crystal & space group & system & method & result & experiment \\
\hline
MgCuAs & P4/nmm & (001) surface & r2SCAN & E_ads(H) from r2SCAN 0.66 eV; DFT-r2SCAN CH3 adsorption energy 1.04 eV; E_ads(H) − E_ads(CH3) (r²SCAN) -0.37 eV & - \\
(210) Cd4ZnTe5 surface & I-4 & - & r2SCAN+rVV10 & surface energy per unit area 0.38 J/m2 & - \\
NbAu2 & P6/mmm & (0001) surface & r2SCAN & electron work function 4.42 eV & - \\
Ba2CoF6 & I4/mmm & - & r2SCAN & theoretical smallest direct gap 1.75 eV & - \\
(10-13) Hf3C2N surface & P-3m1 & - & PBEsol & surface energy per unit area 2.24 J/m2 & - \\
V2InN & P6_3/mmc & - & PBEsol & E_f -0.73 eV atom⁻¹ & - \\
MgZn7O8 & P3m1 & - & r2SCAN & theoretical density 5.36 g/cc; energy relative to the most stable decomposition products 12 meV/atom; E_coh 3.96 eV atom⁻¹ & - \\
Sc5SbTe5 & C2/m & (101) surface & r2SCAN & electron work function 3.82 eV & - \\
UWSi & Pnma & - & r2SCAN & E_f -0.30 eV atom⁻¹ & - \\
(100) calcium indium oxide surface & Fd-3m & - & HSE06, as a correction to r2SCAN+rVV10 & E_vac − E_VBM (HSE06) 6.43 eV; E_vac − E_CBM (HSE06, most stable face) 2.81 eV & - \\
wolfram & Im-3m & - & r2SCAN+rVV10 & theoretical density 19.33 g/cc; E_coh 8.40 eV atom⁻¹; electronic density of states at the Fermi level N(EF) 0.375 per eV per atom & density = 19.3 g/cm³ (bulk), cohesive energy = 8.8 eV per atom (heat of atomization) \\
Tl & P63/mmc & (21-30) surface & r2SCAN+rVV10 & surface energy per unit area 0.53 J/m2 & Tl (phase not stated): mean surface energy = 0.56 J/m² (553 K) \\